[SCAN+rVV10] HfIr2Pt (Cmmm): cell volume per atom = 14.8 Å3/atom